HSE06@PBE gives CsSnI2Br (space group Pmmm) a theoretical band gap of 1.89 eV. Measurements on CsSnI2Br (phase not stated) find an optical gap of 1.37 eV (Tauc plot).